Calculated properties

## RbLaSe2 in R-3m
HSE06 results
computed direct gap Eg^dir: 3.38 eV
computed SOC-corrected band gap: 2.85 eV

## Ti16GdGe15O48 in P1
r2SCAN+U+rVV10 results
remark: the magnetic order is undecided
site magnetic moment (max.): 6.84 μ_B
magnetization: 0.06 T

## AlZn12MgLiGeF32 in P1
r2SCAN+rVV10 results
ΔE vs. competing phases: 36 meV atom⁻¹

## K2HfO3 in Cmcm
r2SCAN results
mass density: 4.76 g cm⁻³
cohesive energy per atom: 5.48 eV per atom

## LaI2Br(001) in Cmcm
r2SCAN+rVV10 results
surface energy σ: 0.16 J m-2

## Mg30HgZnSe31 in Cm
derived from HSE06, and from the study of doping limits (r2SCAN+rVV10, against HSE06's band edges) results
width of the Fermi-level window between the doping limits: 0.42 eV

## LiGdCu8Cd2Sn4Se4S12 in Pm
r2SCAN results
mass density: 4.95 g cm⁻³
ΔE vs. competing phases: 54 meV atom⁻¹
cohesive energy per atom: 3.66 eV per atom

## Hf3AlC in Pm-3m
r2SCAN results
bulk modulus B: 156 GPa

## Pb2O3 in P21/c
HSE06 results
total magnetic moment per atom: 0.00 μB/atom

## Ta5CN4 in P63/mmc
r2SCAN results
mass density: 14.92 g cm⁻³
ΔE vs. competing phases: 45 meV atom⁻¹
cohesive energy per atom: 7.83 eV per atom
density of states at the Fermi energy: 0.18 per eV per atom

## PbGaTlHf4N2 in Pmn21, compare: mixture
RPBE results
V0 (RPBE): 18.61 Å³ per atom
RPBE enthalpy of formation ΔHf at 0 K: -0.717 eV per atom

## MgNi2Sb in Fm-3m
r2SCAN results
total magnetic moment per atom: 0.00 μB/atom